First-principles data

[an optimally tuned hybrid (PBE-based)] SrCu2GeS4 in P3221: tuned share of exact exchange at short range = 26.6 %, spread of the Wannier function that it's tuned on = 0.72 Å²
[an optimally tuned hybrid (PBE-based)] SiSe (silicon monoselenide) in Cmc21, No. 36: tuned share of exact exchange at short range = 33.8 %, spread of the Wannier function that it's tuned on = 2.26 Å²
[an optimally tuned hybrid (PBE-based)] RbAlI3 in P21/c: tuned share of exact exchange at short range = 36.8 %, spread of the Wannier function that it's tuned on = 10.11 Å²
[an optimally tuned hybrid (PBE-based)] Ba2Zn(PO4)2 in P21/c, No. 14: tuned share of exact exchange at short range = 34.5 %, spread of the Wannier function that it's tuned on = 1.21 Å²
[an optimally tuned hybrid (PBE-based)] Ag2ZnIn2S5 in Cm, No. 8: tuned share of exact exchange at short range = 28.5 %, spread of the Wannier function that it's tuned on = 2.08 Å²
[an optimally tuned hybrid (PBE-based)] Ag2Ga2Te3Se in C2, No. 5: tuned share of exact exchange at short range = 30.1 %, spread of the Wannier function that it's tuned on = 3.19 Å²
[an optimally tuned hybrid (PBE-based)] Sr2PO3N in Pnma: tuned share of exact exchange at short range = 28.3 %, spread of the Wannier function that it's tuned on = 2.14 Å²
[an optimally tuned hybrid (PBE-based)] Ag2GeTeS2 in Imm2, No. 44: tuned share of exact exchange at short range = 26.6 %, spread of the Wannier function that it's tuned on = 2.12 Å²
[an optimally tuned hybrid (PBE-based)] CuHg2BS4 in I-4, No. 82: tuned share of exact exchange at short range = 23.2 %, spread of the Wannier function that it's tuned on = 2.40 Å²
[an optimally tuned hybrid (PBE-based)] BaLa2ZnO5 in I4/mcm, No. 140: tuned share of exact exchange at short range = 23.4 %, spread of the Wannier function that it's tuned on = 1.61 Å²
[an optimally tuned hybrid (PBE-based)] AgHg2AlSe4 in I-42m, No. 121: tuned share of exact exchange at short range = 30.9 %, spread of the Wannier function that it's tuned on = 3.77 Å²
[an optimally tuned hybrid (PBE-based)] willemite (zinc silicate): tuned share of exact exchange at short range = 32.8 %, spread of the Wannier function that it's tuned on = 0.83 Å²
[an optimally tuned hybrid (PBE-based)] orthorhombic lithium gallium selenide: tuned share of exact exchange at short range = 36.4 %, spread of the Wannier function that it's tuned on = 2.36 Å²
[an optimally tuned hybrid (PBE-based)] Au2SbS2 in C2/m: tuned share of exact exchange at short range = 30.8 %, spread of the Wannier function that it's tuned on = 1.31 Å²
[an optimally tuned hybrid (PBE-based)] zinc-blende GaAs in F-43m: tuned share of exact exchange at short range = 25.2 %, spread of the Wannier function that it's tuned on = 3.46 Å²
[an optimally tuned hybrid (PBE-based)] CaCd2As2 in P-3m1, No. 164: tuned share of exact exchange at short range = 23.4 %, spread of the Wannier function that it's tuned on = 4.06 Å²